{"formula": "Sc3In2Se6", "sg": "C2/m, #12", "xc": "r2SCAN+rVV10", "B0 [GPa]": 45}
{"formula": "(1 0 3) LaCu2Ge2 surface", "sg": "I4/mmm, #139", "xc": "the study of adsorption in HSE06+D4 (starting from r2SCAN's structures)", "adsorption energy E_ads of COOH calculated using HSE06 with the D4 dispersion correction [eV]": -1.52, "adsorption energy E_ads of HCOO calculated using HSE06 with the D4 dispersion correction [eV]": -2.67, "ΔEad(COOH) − ΔEad(HCOO) from D4-corrected HSE06 [eV]": 1.146}
{"formula": "Ni7GeC32O32", "sg": "R3, #146", "case": "spin polarization neglected", "xc": "r2SCAN+rVV10", "density ρ [g cm⁻³]": 2.00, "cohesive energy of the solid [eV per atom]": 5.79, "N(EF) [per eV per atom]": 0.31}
{"formula": "PbTe3", "sg": "P4/mmm, #123", "xc": "HSE06+D3", "V/N [A^3/atom]": 31.4}
{"formula": "AgSn2As3", "sg": "Cc", "case": "(11-1) surface", "xc": "DFT-r2SCAN", "surface formation energy [J m⁻²]": 0.52}
{"formula": "CuNiS2", "sg": "Cmc2_1, #36", "xc": "r2SCAN+rVV10", "formation enthalpy [eV per atom]": -0.37}
{"formula": "CoCN2", "sg": "P63/mmc", "case": "interstitial Si", "xc": "DFT-r2SCAN", "remark": "with the framework broken", "Si–host binding energy for a single guest atom [eV]": -1.55}
{"formula": "Hf2Ta3Si4", "sg": "P4_12_12, #92", "xc": "DFT-r2SCAN", "V/N [A^3/atom]": 16.2}